substitutional Co (Si site) at the (110) twin boundary of NiSi in the MnP structure, solute coverage 1.47 atoms/nm² by DFT-PBEsol (remark: not checked against measurements) => segregation energy from the same sort of site in bulk NiSi (negative if bound) (most stable site) -1.12 eV